Calculated properties

Task: estimate the HSE06 on r2SCAN geometries result for an In atom (bonded to 6 O; 2.92 Å from the defect) at interstitial H (charge -1; as a hydroxyl; nearest metals In at 2.5 Å, In at 2.6 Å, In at 2.7 Å, In at 2.8 Å and In at 2.9 Å) in In2O3 (amorphous) (remark: such values missed their lab check, which had only other elements; a learned potential made the glass; it may ionize in a larger cell; metals trap two of the electrons, and in HSE06 such forms are almost never as stable as charge +1; includes a lasting rearrangement of the glass).
Answer: C_Q (e²qQ/h) of ¹¹⁵In -271 MHz

Q: What does r2SCAN+rVV10 give for the etch step *GaF3 + HCl(g) → *GaF3-Cl + H (on 1 O), where Cl is shared with Ga (HCl splitting its H-Cl bond) on β-Ga2O3(010) fluorinated to 2.9 terminal F and 8.7 bridging F per nm² (supercell cross-section 1.37 nm²) (remark: other bonds change too; the product isn't quite the equation's; the surface is metastable, as it has a lower form)?
A: The ZPE correction to the reaction energy (separated reactants → product) is 0.17 eV.